| compound | symmetry | case | functional | remark | formation energy [eV] |
|---|---|---|---|---|---|
| Y3Sc2In3N8 | C2/m | neutral Y vacancy (site 1 of 2), 32-atom cell, from the pure elements | DFT-r2SCAN | - | 9.3 |
| Cu4Ge2Ti3 | P31m | neutral germanium-on-copper antisite (12-fold site), relative to the pure elements, supercell of 27 atoms | DFT-r2SCAN | - | 0.3 |
| NbWSiC3 | P3m1 | neutral W vacancy, 24-atom cell, from the pure elements | DFT-r2SCAN | - | 2.9 |
| Zn8SeTe7 | Cm | neutral F interstitial, 32-atom cell, from the pure elements | SevenNet-0+D3(BJ) (machine-learned potential) | - | -2.2 |
| BaMg2LaCo | P4/mmm | neutral Mg vacancy, 30-atom cell, from the pure elements | DFT-HSE06 | doubtful: it includes the strain energy of another functional's geometry | 1.6 |
| ordered In0.2Ga0.8As | Cm | neutral vacant arsenic site (site 2 of 5), relative to the pure elements, supercell of 30 atoms | PBEsol+D3 | doubtful: it includes the strain energy of another functional's geometry | 3.2 |
| ordered In0.5Ga0.5P0.5As0.5 | Pm | neutral vacant gallium site (site 3 of 3), relative to the pure elements, supercell of 24 atoms | DFT (LDA) | doubtful: it includes the strain energy of another functional's geometry | 3.8 |
| Au4In3Sb4Sn | Cm | neutral indium-on-antimony antisite (site 2 of 4), relative to the pure elements, supercell of 36 atoms | PET-MAD-S 1.6 (machine-learned potential) | - | -0.7 |